Calculated properties

NiAs-type cobalt monoantimonide, (11-20)-oriented surface, 3.8 Å thick layer
functional: DFT-LDA
total magnetic moment per atom: 0.15 μB per atom

MnAuCuAl (F-43m, No. 216), (110)-oriented surface, 8.6 Å thick layer
functional: DFT-LDA
total magnetic moment per atom: 0.98 μB per atom

YMnSiN, (100) surface slab, film thickness ~7 Å, plane indexed on the ordered lattice, Fe replacing the outermost Mn atoms
functional: r2SCAN meta-GGA
total magnetic moment per atom: 0.39 μB per atom

NbV4Fe5 (P4/mmm, No. 123), (110)-oriented surface, 5.9 Å thick layer
functional: DFT (PBEsol)
remark: doubtful
total magnetic moment per atom: 0.00 μB per atom

CoNi (P-6m2, No. 187), (11-20)-oriented surface, 4.9 Å thick layer
functional: BEEF-vdW
total magnetic moment per atom: 1.27 μB per atom

Fe7Si (I4/mmm, No. 139), (100)-oriented surface, 9.8 Å thick layer
functional: DFT-LDA
total magnetic moment per atom: 1.78 μB per atom

BaMo2F8 (Immm), (010) surface, 12.5 Å film
functional: HSEsol
remark: not the ground state
total magnetic moment per atom: 0.55 μB per atom

LaCrS3 (Pnma, No. 62)
functional: optB88-vdW
total magnetic moment per atom: 0.60 μB per atom

neptunium trichloride (P63/m, No. 176), (0001)-oriented surface, 10.5 Å thick layer
functional: DFT (PBEsol)
total magnetic moment per atom: 1.00 μB per atom

Sr2CoPtO6, (100) film, about 8 Å thick, with Se for the outermost O
functional: DFT (PBEsol)
total magnetic moment per atom: 0.36 μB per atom

MnCu2Zn6 (C2/m, No. 12), (010)-oriented surface, 3.8 Å thick layer
functional: DFT (PBEsol)
remark: not the ground state
total magnetic moment per atom: 0.40 μB per atom

copper(II) hexafluorosilicate (P-1, No. 2)
functional: B3PW91
total magnetic moment per atom: 0.12 μB per atom

NaNpCO5 (Pmn21, No. 31), (100)-oriented surface, 9.7 Å thick layer
functional: HISS
total magnetic moment per atom: 0.25 μB per atom

Co2Te2ClBr (Pmm2, No. 25)
functional: HISS
total magnetic moment per atom: 0.10 μB per atom

CrAsTe (P213, No. 198)
functional: HISS
total magnetic moment per atom: 1.00 μB per atom

KHoS2 (R-3m)
functional: HSEsol
remark: not the ground state
total magnetic moment per atom: 1.00 μB per atom